First-principles data

At the PBEsol level, Pt migration in bulk Cu (remark: the same calculation in r2SCAN missed its lab check) shows a sum of migration energy and any defect formation energy of 2.43 eV.

According to r2SCAN, N diffusion along the Σ5 (210)[001] symmetric tilt grain boundary in bcc Mo (remark: this method missed its lab check; may depend on the cell's width) has a diffusion activation energy along [001], including any defect formation of 0.95 eV, an activation energy in the easiest direction minus the bulk value of 0.16 eV and a minimum Q$_{gb}$ plus segregation energy, relative to lattice diffusion of -2.10 eV.